Simulation summary

alpha-Ga2O3 (space group R-3c, #167), W on the Ga site, charge +3 by DFT-PBEsol => on-site IFC of W (softest axis) 37.0 eV/Å², middle eigenvalue of the on-site force-constant matrix of W 43.4 eV/Å², W self-force constant along the stiffest principal axis 43.4 eV/Å²